Q: What does r2SCAN+U give for ZrCo2Ge4O12 (P4/nbm)?
A: The 3d-projected electron count per Co site in the occupied bands is 7.2, the occupied Co 3d band center relative to the valence band maximum is -2.52 eV, the 4d-projected electron count per Zr site in the occupied bands is 1.7, the occupied Zr 4d band center relative to the valence band maximum is -4.20 eV, the 4s-projected electron count per Ge site in the occupied bands is 0.5 and the occupied Ge 4s band center relative to the valence band maximum is -8.16 eV.

Q: What does r2SCAN+U give for IrGaMnO6 (C2/c)?
A: The elastic stiffness C11 is 275 GPa, the elastic stiffness C12 is 121 GPa, the elastic stiffness C13 is 98.3 GPa, the elastic stiffness C22 is 367 GPa, the elastic stiffness C23 is 110 GPa and the elastic stiffness C33 is 208 GPa.

Task: estimate the r2SCAN result for Sn-119 Mossbauer data on SnLaGe2 (P4/mmm).
Answer: δIS (Sn, rel. to CaSnO3 or SnO2) 2.41 mm/s, quadrupole splitting ΔEQ of Sn -1.19 mm/s, main component Vzz of the EFG tensor at Sn 14.4 ×10²¹ V/m² and tin electric field gradient (EFG) asymmetry parameter 0.00

Q: What does r2SCAN give for CoCrV6 (Pm-3)?
A: The real part ε1 of the complex permittivity for 633 nm light is -10 and the imaginary permittivity ε″ at 633 nm is 39.

Q: What does r2SCAN give for AlZnTi (Imma)?
A: The closest Zn–Zn contact distance is 2.48 Å, the minimum Zn–Al interatomic distance is 2.53 Å and the minimum Ti–Al interatomic distance is 2.94 Å.

Task: estimate the r2SCAN result for Mn2C (P-31m).
Answer: average Bader charge of Mn 0.75 e and average Bader charge of C -1.50 e

Q: What does r2SCAN shifted to the HSE06 gap give for Ir4Ta3LiSb4 (I-42m)?
A: The static refractive index n(0) is 3.79, the ε∞ is 14.4, the n(589 nm) is 4.62, the Δn(λ → ∞) is 0.012, the birefringence (λ = 589 nm) is 0.131 and the energy at which direct absorption first reaches 1 per micrometre is 2.06 eV.

Task: estimate the r2SCAN result for Cu9Mg2Y (P63/mmc).
Answer: spectral reflectance R(λ) at 450 nm 61 %, spectral reflectance R(λ) at 550 nm 65 %, spectral reflectance R(λ) at 633 nm 76 % and spectral reflectance R(λ) at 650 nm 78 %

Q: What does r2SCAN give for RuRb3O3 (Cmcm)?
A: The splitting between the top valence band and the next same-spin band is 0.31 eV.

Q: What does r2SCAN give for Pt7Mn (Fm-3m)?
A: The bulk modulus K is 249 GPa.

Q: What does HSE06 give for V2CdBaO7 (Pnma)?
A: The calculated energy gap is 4.72 eV.

Task: estimate the r2SCAN result for Sn3Rh2La2 (C2/m).
Answer: imaginary part of the dielectric constant due to interband transitions at 3 eV 12 and imaginary part of the dielectric constant due to interband transitions at 5 eV 9.7